- stibioclaudetite (SbAsO3), (0 1 0) facet: r2SCAN+rVV10 specific surface energy 0.20 J/m²
- NbMoSi2N5 [P3m1, no. 156]: r2SCAN total magnetic moment per atom 0.00 μB/atom
- orthorhombic WO2 [Pnma], temperature: 300: Boltzmann equation in the hybrid HSE06 average lattice thermal conductivity at room temperature (HSE06) 29.4 W m⁻¹ K⁻¹, LTC in the most thermally resistive direction at room temperature from the phonon Boltzmann equation at the HSE06 level 23.01 W m⁻¹ K⁻¹, max/min LTC anisotropy at room temperature (DFT-HSE06 + BTE) 1.44, mode-averaged relative phonon linewidth ⟨Γ/ω⟩ (HSE06 + BTE, 300 K) 0.44 %, coherence (tunnelling) conductivity normalised to total κ_L at room temperature (HSE06 + BTE) 0.77 %
- HfGaSb [Fdd2]: r2SCAN+rVV10 computed band gap E_g 0.00 eV
- Ba2SbF7 [P21/c], gap: G0W0: the Bethe-Salpeter equation (on r2SCAN's bands, from G0W0's gap) computed excitation energy of the lowest bright exciton (using the G0W0 quasiparticle gap) 6.05 eV
- CuBS2 [Pca21, no. 29]: r2SCAN calculated density 4.08 g/cm^3, formation energy ΔE_cp relative to the most competing phases -12 meV per atom, cohesive energy 4.44 eV atom⁻¹
- CaSi7As2 [P-4m2, no. 115]: r2SCAN total magnetic moment per atom 0.00 μB/atom
- PbGeTe2 [R3m, no. 160]: derived from perturbation theory for the dielectric response (r2SCAN) largest principal refractive index 5.67, mean Born dynamical charge on Ge 6.13 e
- Mg3Nb6O11 [P-3m1, no. 164]: the Bethe-Salpeter equation for an X-ray absorption spectrum (on r2SCAN's bands) (remark: at one of O's 3 sites) O K-edge XANES first-peak cross section (BSE) 0.68 Mb
- T′-lanthanum cuprate: Boltzmann equation in r2SCAN+U (remark: without scattering by spins) r2SCAN+U Boltzmann-transport phonon thermal conductivity anisotropy factor (highest/lowest direction) at room temperature 1.93, κ_lat along the lowest-conductivity axis (T = 300 K, BTE, r²SCAN+U) 4.36 W m⁻¹ K⁻¹, average lattice thermal conductivity at room temperature (r2SCAN+U) 7.06 W m⁻¹ K⁻¹
- ThHfZr2TeS11 [Pm]: r2SCAN+rVV10 enthalpy of formation -1.42 eV atom⁻¹
- ordered Sn0.25Ge0.5Si0.25 [I-42d, no. 122]: r2SCAN computed band gap E_g 0.67 eV
- Ag2InGaTe2Se2 [P1, no. 1]: r2SCAN's bands fitted to HSE06's (with spin-orbit coupling) E_CBM − E_VBM of the bands used (HSE06+SOC) 0.94 eV
- Sc2Ti3O9 [C2/c, no. 15]: G0W0 with the Bethe-Salpeter equation (from r2SCAN) lowest direct excitonic transition energy from G₀W₀ and the Bethe–Salpeter equation 3.94 eV, computed E_b of the optical-gap exciton 0.65 eV
- Lu2Be2CoGaO8 [P21/c, no. 14]: r2SCAN total magnetic moment per atom 0.00 μB/atom
- ordered Mg0.125Zn0.875Se (1 0 0) surface [F-43m, no. 216]: r2SCAN specific surface energy 0.57 J/m²
- LiMg4Pd4GeSb3 [Pmm2, no. 25]: r2SCAN+rVV10 bulk elastic modulus 76 GPa
- Cu3Au-type PdCu3 (2 1 1) surface: PBEsol specific surface energy 1.89 J/m²
- Tb2Sc2Ge2H3 [I4/mmm, no. 139]: r2SCAN (remark: 4f moments left out) total magnetic moment per atom 0.06 μB/atom
- Ba3Bi2O6 (1 0 0) surface [I4/mmm, no. 139]: r2SCAN specific surface energy 0.37 J/m²
- Na2MgF4 [Pbam, no. 55]: r2SCAN total magnetic moment per atom 0.00 μB/atom
- CuPdO2 [Pmna, no. 53], temperature: 300: Boltzmann equation in the hybrid HSE06 mode-averaged relative phonon linewidth ⟨Γ/ω⟩ (HSE06 + BTE, 300 K) 0.50 %, coherence (tunnelling) conductivity normalised to total κ_L at room temperature (HSE06 + BTE) 0.16 %
- MnCoSn [Cmcm]: r2SCAN site magnetic moment (max.) 3.67 μ_B, saturation magnetic polarisation J_s 0.00 T, Fermi-level spin polarization magnitude 0.00 %, magnetic energy difference ΔE = E_other − E_FM (lowest-energy other order) -8 meV per magnetic atom [experiment: MnCoSn (Ni2In type, P63/mmc): saturation moment per atom = 0.7 μB]
- Ti2AlB2N2 [R-3m, no. 166], spin-orbit: if heavy: r2SCAN minimum over directions of the phonon-limited resistivity ρ at room temperature (r2SCAN, with SOC correction if any) 9.67 uOhm cm, ρ_max/ρ_min over directions (r2SCAN, SOC-corrected where applicable) 4.08, phonon contribution to the electrical resistivity at 77 K (Ziman formula) 0.42 uOhm cm, temperature coefficient of the phonon-limited resistivity at room temperature (r2SCAN, with any spin-orbit correction) 0.501 % per K, r2SCAN Drude scattering time τ of electrons at room temperature, including any SOC correction 19.9 fs, Drude plasma frequency from r2SCAN, SOC-corrected where applicable 4.36 eV